First-principles data

With r2SCAN+rVV10, we obtain for C3H7O8Yb (P-1) a mean Bader charge (Yb) of 2.27 e, a mean Bader charge (H) of 0.42 e, a mean Bader charge (C) of 1.69 e and a mean Bader charge (O) of -1.28 e.

With r²SCAN, we obtain for Pd4Cu3Au intermetallic (Pmma) a nearest neighbours (Pd–Cu) of 2.63 Å and a nearest neighbours (Pd–Au) of 2.70 Å.

With HSE, we obtain for La2TiNbN5 (Cmc21) a calculated band gap of 1.07 eV.

Calculations on the barium iridium oxide Ba4Ir3O10 (P21/c) with HSE yield an electron mass in the lightest direction of 1.6 m_e, an electron mass in the heaviest direction of 24 m_e, an electron density of states mass of 4.4 m_e, an effective density of conduction states at 300 K of 2.3e+20 per cm³, a hole mass of 2.2 m_e and a hole mass in the lightest direction of 0.96 m_e.